Computed values

Within rev-vdW-DF2 with HSE06 band edges, Na_Ge in α-GeSe (Pnma, no. 62) (Δμ_i = 0 for all elements, relative to the elemental phases) (remark: not checked against measurements) is found to have an energy of defect formation with the Fermi level at the gap centre of -1.23 eV and a preferred defect charge q with the electron chemical potential at mid-gap of -1 e.